Calculated properties

CrAlSi (I4mm) was studied in DFT (r2SCAN), where its E_f equals -0.15 eV atom⁻¹.
Cs2Au3Bi5(211) (Ibam) was studied in r2SCAN+rVV10, where its surface energy per unit area equals 0.40 J m-2.
CaAu2 (Imma) (compare: elements) was studied in DFT-PBEsol, where its GGA-PBEsol bandgap Eg equals 0.00 eV.
PbMg7Hg4Zn4S16 (I-4) (spin-paired calculation) was studied in r2SCANh, where its volume equals 23.2 A^3/atom.
A neutral oxygen vacancy defect in BaIr2O6 (P-31m) (under oxygen-rich conditions) was studied in DFT (r2SCAN), where its ΔEf equals 2.90 eV.
Within DFT (r2SCAN), UZrC2(10-14) (R-3m) is found to have a surface energy per unit area of 1.63 J m-2.
The (001) surface of ZrGeO4 (I41/a) was studied in DFT (r2SCAN), where its ionization potential equals 7.82 eV.
CsDyMgTe3 (Cmcm) was studied in r2SCAN+rVV10, where its E_f equals -1.46 eV atom⁻¹.